Calculated properties

C (Fd-3m), vacancy of C next to a vacancy of C, in its lowest form at each charge | DD-r2SCAN | lowest principal value of the elastic dipole tensor for q = -2, E_F = E_VBM (positive = expansive): -2.4 eV | intermediate principal value of the force dipole tensor (elastic dipole, positive for dilation of the crystal) in the -2 charge state, E_F at the valence band top: 0.9 eV | largest principal value of the elastic dipole tensor in charge state -2 with the Fermi level at the VBM (positive for lattice expansion): 0.9 eV
monoclinic ZrO2 (P21/c), Si on Zr's site next to interstitial O, in its lowest form at each charge | r2SCAN (remark: not checked against measurements) | lowest principal value of the elastic dipole tensor for q = -2, E_F = E_VBM (positive = expansive): -14.0 eV | intermediate principal value of the force dipole tensor (elastic dipole, positive for dilation of the crystal) in the -2 charge state, E_F at the valence band top: -4.0 eV | largest principal value of the elastic dipole tensor in charge state -2 with the Fermi level at the VBM (positive for lattice expansion): 9.9 eV
β-Ga₂O₃, V_O-Ge_Ga complex, most favourable atomic arrangement for each defect charge | r2SCAN (remark: not checked against measurements) | lowest principal value of the elastic dipole tensor for q = +1, E_F = E_VBM (positive = expansive): -10.5 eV | intermediate principal value of the force dipole tensor (elastic dipole, positive for dilation of the crystal) in the +1 charge state, E_F at the valence band top: -3.5 eV | largest principal value of the elastic dipole tensor in charge state +1 with the Fermi level at the VBM (positive for lattice expansion): 1.2 eV
Si, Oᵢ-Fᵢ complex, most favourable atomic arrangement for each defect charge | r2SCAN | lowest principal value of the elastic dipole tensor for q = -1, E_F = E_VBM (positive = expansive): 2.6 eV | intermediate principal value of the force dipole tensor (elastic dipole, positive for dilation of the crystal) in the -1 charge state, E_F at the valence band top: 5.0 eV | largest principal value of the elastic dipole tensor in charge state -1 with the Fermi level at the VBM (positive for lattice expansion): 18.5 eV